Calculated properties

amorphous InGaZnO4 containing an O_i defect, at a site where it rests at charge 0 as a peroxide ion, with O bonded to Ga at 1.96 Å, Zn at 2.07 Å, In at 2.38 Å, and O bonded to Ga at 2.05 Å, Ga at 2.12 Å, In at 2.38 Å / HSE06 hybrid DFT (remark: a learned potential made the glass; not checked against measurements, and a related check on crystals missed; the RPA puts such levels lower in energy; one site in one model; includes a lasting rearrangement of the glass) / E_c − ε(0/2-): 1.10 eV